## GeSi<sub>5</sub>C<sub>5</sub>Sn in Pm, P<sub>Sn</sub>, substituted fraction x = 1/4
HISS results
average DOS within approximately ±0.4 eV of the Fermi level: 0.067 states/eV per atom

## Pb<sub>2</sub>CdSnS<sub>4</sub> in Pmm2, V<sub>S</sub><sup>0</sup> (site 2 of 4), supercell size: 32 atoms
r2SCAN meta-GGA results
average displacement of first-nearest-neighbor atoms away from the defect site: -0.048 Å
maximum change in position of a host atom: 0.437 Å

## In2CuMnS4 in I-42m
DFT (PBEsol) results
average DOS within approximately ±0.4 eV of the Fermi level: 0.337 states/eV per atom
spin polarization around the Fermi energy: -63.94 %
max. atomic spin moment m<sub>s</sub>: 3.704 μB

## AlCu in P21/m
PET-OMAD-S (machine-learned potential) results
heat of formation: -0.2 eV per atom
experimental value: AlCu (C2/m): formation enthalpy -9.8 kcal/mol (298 K)

## Zr<sub>3</sub>ZnIn<sub>2</sub> (110) in P4/mmm, 8.7 Å thick
HISS results
remark: doubtful: it includes the strain energy of another functional's geometry
surface energy σ: 1.6 J/m^2

## IrRu<sub>3</sub>O<sub>8</sub> in R-3
r2SCAN meta-GGA results
V/N: 10 Å³ per atom

## Pt<sub>2</sub>PdNi<sub>3</sub> in C2
vdW-DF-cx results
average DOS within approximately ±0.4 eV of the Fermi level: 1.534 states/eV per atom
spin polarization around the Fermi energy: -42.96 %
max. atomic spin moment m<sub>s</sub>: 0.753 μB

## Y<sub>2</sub>Pd<sub>6</sub>B in R-3m
r2SCAN meta-GGA results
lattice parameter along the a axis: 6.008 Å
unit-cell edge length c: 13.97 Å
density: 9.432 g/cm^3
average nearest-neighbor distance: 2.312 Å
smallest interatomic separation: 2.143 Å

## wadsleyite (Mg2SiO4) in Imma, Bi substituting for Si, 1 in 4
WC results
remark: doubtful: it includes the strain energy of another functional's geometry
substitution energy: 7.3 eV

## NaP, (001) film, ca. 10 Å thick
HSE06 hybrid DFT results
computed energy band gap: 1.7 eV

## CrSbS<sub>3</sub> (001) in Pnma, 6.3 Å thick
r2SCAN meta-GGA results
max. atomic spin moment m<sub>s</sub>: 2.920 μB

## YbPb3, (111) film, about 8 Å thick
HSE06 hybrid DFT results
computed energy band gap: 0.0 eV

## Y4ScAs5 in I4/m, Hf substituting for Sc, 1 in 4
optB86b-vdW results
remark: doubtful: it includes the strain energy of another functional's geometry
substitution energy: 0.6 eV

## FeCo<sub>2</sub>Ni<sub>2</sub> (0001) in R-3m, 10.1 Å thick
DFT (PBEsol) results
net magnetic moment μ: 1.5 Bohr magnetons per atom

## LaPtPdAl<sub>2</sub> in P4/nmm, Al<sub>Pt</sub><sup>0</sup>, 30-atom supercell, referenced to the pure elements
DFT (PBEsol) results
formation enthalpy: 1.8 eV

## FeCo<sub>2</sub>B in Pnma
r2SCAN meta-GGA results
V/N: 10 Å³ per atom

## MnCoPtZn in F-43m, V<sub>Co</sub><sup>0</sup>, supercell size: 32 atoms
PBEsol+DMFT results
highest long-lived on-site d-electron moment in the paramagnetic (PM) phase: 3.757 μB
max. instantaneous d moment: 3.876 μB

## InGa<sub>3</sub>AsPSb<sub>2</sub> in I2<sub>1</sub>2<sub>1</sub>2<sub>1</sub>
PET-OMat-S (machine-learned potential) results
v<sub>L</sub> (polycrystal): 4.210 km s⁻¹
transverse acoustic velocity v<sub>T</sub> in polycrystalline form: 2.428 km s⁻¹
elastic Debye temperature θ<sub>D</sub>: 265.9 K

## Ta<sub>4</sub>NbW<sub>3</sub>Ir<sub>2</sub> in Amm2
MACE-MPA-0 (machine-learned potential) results
heat of formation: -0.3 eV per atom

## W<sub>2</sub>TiVO<sub>8</sub> in Imm2
DFT (PBEsol) results
compression modulus: 255 GPa

## Y<sub>2</sub>BiTe (11-20) in R-3m, 8.7 Å thick
HSE06 hybrid DFT results
average DOS within approximately ±0.2 eV of the Fermi level: 0.519 states/eV per atom

## GeNbSi₂Ta₂Ti₃ in Amm2
r2SCAN meta-GGA results
heat of formation: -0.6 eV per atom

## Pb<sub>4</sub>SnS<sub>2</sub>Se<sub>3</sub> (010) in Cm, 6.4 Å thick
r2SCAN meta-GGA results
electron affinity χ: 3.8 eV

## TiPd<sub>3</sub> in I4/mmm, V<sub>Pd</sub><sup>0</sup> (site 2 of 2), 32-site supercell, μ_Pd at the Pd-rich limit
HSE06 hybrid DFT results
remark: doubtful: it includes the strain energy of another functional's geometry
formation enthalpy: 2.3 eV